Calculated properties

crystal	space group	case	method	result
NiScSi$_3$	Cmmm, #65	-	r2SCAN	density of states within about 0.4 eV of the Fermi level 0.237 states/eV per atom
Cr3Ir	Pm-3n	Cd substituting for Ir, 1 in 8	r²SCAN+rVV10+SOC	density of states within about 0.4 eV of the Fermi level 1.212 states/eV per atom
Ca$_2$PdRhSn$_4$	Amm2, #38	neutral $\mathrm{Ca_{Rh}}$ center, 32-atom cell	PBEsol	density of states within about 0.4 eV of the Fermi level 0.413 states/eV per atom
Co$_4$O$_8$Sr	R-3m, #166	neutral $\mathrm{V_{O}}$ center (site 2 of 2), 26-atom cell	PBEsol	density of states within about 0.4 eV of the Fermi level 0.769 states/eV per atom; spin polarisation near the Fermi level -45.18 %; net spin moment of the cell 3.975 μB; largest spin moment on one atom 0.444 μB
CoNiPd	P3m1, #156	$\mathrm{Au_{Ni}}$ center (site 3 of 4), 25% Au	r2SCAN	density of states within about 0.4 eV of the Fermi level 0.955 states/eV per atom; spin polarisation near the Fermi level -62.42 %; net spin moment of the cell 10.95 μB; largest spin moment on one atom 2.072 μB
AgBa$_2$In$_4$Pd$_3$	C222, #21	-	BEEF-vdW	density of states within about 0.4 eV of the Fermi level 0.600 states/eV per atom
Ti3Ta2NbRu6	P4mm	neutral Ru-on-Ti antisite (site 3 of 3), 24-atom cell	r2SCAN	density of states within about 0.4 eV of the Fermi level 0.810 states/eV per atom
C$_5$NbSi$_2$Ti$_2$	P3m1, #156	$\mathrm{Ge_{Si}}$ center (site 1 of 2), 1 in 8	TASK	density of states within about 0.4 eV of the Fermi level 0.295 states/eV per atom
Ba3LaTe4	Cmmm	K substituting for Ba (site 1 of 2), 1 in 12	vdW-DF-cx	density of states within about 0.4 eV of the Fermi level 0.433 states/eV per atom
Pd6Sb2P	P31m	-	r2SCAN	density of states within about 0.4 eV of the Fermi level 0.522 states/eV per atom
Ag$_4$Au$_7$Pd	P-1, #2	-	LDA	density of states within about 0.4 eV of the Fermi level 0.277 states/eV per atom
Zr2TiV3N8	Cm	-	PBEsol	density of states within about 0.4 eV of the Fermi level 0.445 states/eV per atom
AlMoNbV	Ama2, #40	-	LDA	density of states within about 0.4 eV of the Fermi level 1.148 states/eV per atom
AlC$_2$HfTa$_2$	P6$_3$/mmc, #194	-	r²SCAN+SOC	density of states within about 0.4 eV of the Fermi level 0.258 states/eV per atom
Al$_3$Ca$_2$Rh	R-3m, #166	-	HSE06	density of states within about 0.4 eV of the Fermi level 0.400 states/eV per atom
AuRh$_4$Ti$_3$	R-3m, #166	neutral $\mathrm{V_{Au}}$ center, 32-atom cell	PBEsol	density of states within about 0.4 eV of the Fermi level 0.759 states/eV per atom